- Mg2Ge2As3P (C2): r2SCAN hole effective mass (harmonic mean over directions) 0.229 m_e, frequency of the highest optical mode at Γ in the computed cell 362.3 cm-1, ΔH_mix relative to MgGeP2 (I-42d) and MgGeAs2 (I-42d) 2.051 meV per atom
- TiCu3S4 (I-42m): PBEsol C33 107.4 GPa, C44 14.94 GPa, Poisson's ratio (Voigt–Reuss–Hill average) 0.444, polycrystalline longitudinal elastic wave velocity v_l 4.983 km s⁻¹, polycrystalline shear wave velocity 1.580 km s⁻¹, Debye temperature Θ_D from the average sound velocity 204.9 K
- Cs2PbZn2Se3S (Cm): PBEsol heat of formation -0.87 eV/atom
- AgBS2 (C2/m): PBEsol (remark: without LO-TO splitting) top zone-centre optical mode 938 cm-1